Computed values

Task: estimate the PBEsol+D3(BJ) result for BiIn2SbTe6 (Pm) (-1.5% biaxial strain in the (001) plane).
Answer: density of states within about 0.2 eV of the Fermi level 0.107 states/eV per atom

Q: What does DFT-r2SCAN give for hexagonal MoRu4Nb (P-6m2) (remark: doubtful: the average over energy may be far from the value at the Fermi level itself, and can even change the other way)?
A: The density of states within about 0.2 eV of the Fermi level is 0.413 states/eV per atom.